DFT results

r²SCAN gives AlPd5 (Pnma) a heat of formation of -0.46 eV atom⁻¹.

r²SCAN gives Ga5InZn (P4/mmm) a heat of formation of 0.13 eV atom⁻¹.

r²SCAN gives SnRh2BaP (I4mm) a heat of formation of -0.92 eV atom⁻¹.

r²SCAN gives Tl2W2O7 (P21/c) a heat of formation of -2.00 eV atom⁻¹.